Calculated properties

Task: estimate the r2SCAN result for hexagonal SnRhTh (P$\bar{6}$2m, #189).
Answer: heat of formation -0.98 eV/atom

Q: What does B3LYP give for Lu$_{7}$Bi$_{8}$AlO$_{32}$ (C2)?
A: The calculated VBM–CBM gap is 2.27 eV.